Computed values

compound; system; theory; remark; ΔE_elec(triplet − quintet) [eV]
gaseous Mo(PMe3)2; name: bis(trimethylphosphine)molybdenum; B2GP-PLYP-D3(BJ)//ωB97X-D3(BJ); -; 0.17
gaseous FeBr2(CO)2; name: dibromodicarbonyliron; r2SCAN-D4//ωB97X-D3(BJ); -; 0.11
gaseous MoCl(CO)⁻; quintet, anion of: carbonylchloromolybdenum; ωB97M-V//ωB97X-D3(BJ); the triplet is spin-contaminated, so the true gap may differ much; 0.55
gaseous Ru(OMe)2; name: dimethoxoruthenium; r2SCAN-D4//ωB97X-D3(BJ); -; 0.39
gaseous Mn(CO)4⁺; quintet, cation of: tetracarbonylmanganese; r2SCAN-D4//ωB97X-D3(BJ); a ground state's spin is unsure; -0.14
gaseous FeBr(CO)3⁺; quintet, cation of: bromotricarbonyliron; ωB97M-V//ωB97X-D3(BJ); -; 0.43
gaseous V(NEtMe); name: (ethylmethylamido)vanadium; B2GP-PLYP-D3(BJ)//ωB97X-D3(BJ); the triplet is spin-contaminated, so the true gap may differ much; 0.46
gaseous RuOF⁻; quintet, anion of: fluorooxoruthenium; ωB97M-V//ωB97X-D3(BJ); a ground state's spin is unsure; 0.06
gaseous FeCp⁻; quintet, anion of: (cyclopentadienyl)iron; PBE0-D3(BJ)//ωB97X-D3(BJ); the triplet is spin-contaminated, so the true gap may differ much; 0.53
gaseous IrBr2⁺; quintet, cation of: iridium dibromide; r2SCAN-D4//ωB97X-D3(BJ); a ground state's spin is unsure; 0.21
gaseous MnCp(OH)⁺; quintet, cation of: (cyclopentadienyl)(hydroxo)manganese; PBE0-D3(BJ)//ωB97X-D3(BJ); -; 0.58
gaseous CoCl2Br; name: bromodichlorocobalt; ωB97M-V//ωB97X-D3(BJ); the triplet is spin-contaminated, so the true gap may differ much; 0.46
gaseous NbF; name: niobium monofluoride; PBE0-D3(BJ)//ωB97X-D3(BJ); the triplet is spin-contaminated, so the true gap may differ much; 0.69
gaseous Nb(SH); name: (sulfanyl)niobium; r2SCAN-D4//ωB97X-D3(BJ); the triplet is spin-contaminated, so the true gap may differ much; 0.59
gaseous Mo(EtCp)H2⁻; quintet, anion of: (ethylcyclopentadienyl)dihydridomolybdenum; PBE0-D3(BJ)//ωB97X-D3(BJ); a ground state's spin is unsure; 0.17
gaseous Ru(OMe)⁻; quintet, anion of: methoxoruthenium; PBE0-D3(BJ)//ωB97X-D3(BJ); "the triplet is spin-contaminated, so the true gap may differ much; a ground state's spin is unsure"; 0.19